Formula & Symmetry & Case & Functional & Result \\
\hline
Rb$_2$NaBiCl$_6$ & R$\bar{3}$ & temperature: 300 & PET-OMAD, anharmonic (SCPH) (on a structure that the potential relaxed and DFT didn't) & lowest static mode wavenumber in the superlattice at room temperature from SCPH using a machine-learned force field -10 cm⁻¹; static frequency of the softest cell-doubling mode at room temperature (SCPH, machine-learned potential) -6 cm⁻¹; anharmonicity measure σ^A at room temperature (SCPH, MLIP) 0.45 \\
Na$_4$Ag$_2$Se$_3$ & Imm2 & temperature: 300 & PET-MAD, anharmonic (SCPH), on a structure that the potential relaxed and DFT didn't & lowest static mode wavenumber in the superlattice at room temperature from SCPH using a machine-learned force field -9 cm⁻¹; static frequency of the softest cell-doubling mode at room temperature (SCPH, machine-learned potential) -8 cm⁻¹; static ω(Γ) of the lowest optical mode, if IR-active, at room temperature (SCPH, MLIP) 23 cm⁻¹; anharmonicity measure σ^A at room temperature (SCPH, MLIP) 0.35 \\